Simulation summary

| Compound | Space group | Theory | Remark | Energy of mixing from OsGe and OsSi in the P213 structure [meV/atom] |
|---|---|---|---|---|
| Os2SiGe | P21 | HSEsol | doubtful: it includes the strain energy of another functional's geometry | 12.77 |